{"formula": "SiO2(101) (α-cristobalite, 4.9 single silanols/nm²)", "case": "reaction Zn-O-H* + ZnEt2 → Zn-O-ZnEt* + C2H6 (next cycle's ligand exchange; following O-H* + ZnMe2 → O-ZnMe* + CH4 and then O-ZnMe* + H2O → O-Zn(OH)* + CH4; the grafted Zn is bonded to one O and one OH of the surface), 1.63 nm² surface cell", "xc": "HSE06-D3(BJ)//r2SCAN+rVV10", "remark": "the reference surface relaxed to a lower form", "energy of the slab's lowest unoccupied state relative to the vacuum level after reaction and removal of any gas-phase product [eV]": -1.52}